Simulation summary

## Al₃Co₄Si (R3), +5.4% shear deformation between [11̄00] and [0001]
r2SCAN meta-GGA results
calculated VBM–CBM gap: 0.0 eV

## Au₂PtSc₃ (P4/mmm)
r2SCAN meta-GGA results
mean atomic volume: 19 Å^3/atom

## C₄H₁₄Cl₂CoN₂O₆ (P2₁/c)
GGA-PBEsol results
formation enthalpy: -0.7 eV atom⁻¹

## C₄H₃P₃ (Pc)
r2SCAN+D3(BJ) results
CBM effective mass: 0.88 mₑ

## Se₄Ta₂Ti (C2/m)
PET-OMat-S (machine-learned potential) results
lowest Γ-point phonon frequency excluding acoustic modes (imaginary reported as negative): 89.85 cm-1

## Pt2FeNi (Imm2)
EAM (force field) results
remark: doubtful: it relaxed to a cell whose proportions differ from the given one's by over 8%; without LO-TO splitting
highest Γ-point phonon frequency: 290 cm-1

## Mg₂Se₂TeZn (Cmc2₁)
WC results
remark: doubtful: it includes the strain energy of another functional's geometry
formation enthalpy: -0.9 eV atom⁻¹

## SnGe8C7 (P3m1)
GFN1-xTB (tight binding) results
N(E) within ~0.4 eV of E_F: 0.274 states/eV per atom

## PbLaPSe (R3m)
HSE06 hybrid DFT results
calculated VBM–CBM gap: 1.2 eV

## Hf₅Se₄ (I4/m), lattice fixed to that of Ti₅Se₄
r2SCAN meta-GGA results
calculated VBM–CBM gap: 0.0 eV

## VMnCoPt (Pmmm)
GAM results
remark: doubtful: it includes the strain energy of another functional's geometry
formation enthalpy: -0.1 eV atom⁻¹

## SO₃ (sulfur(VI) oxide) (P2₁/c), biaxially strained by +3% in the (001) plane
HSE06+D3(BJ) results
calculated VBM–CBM gap: 7.4 eV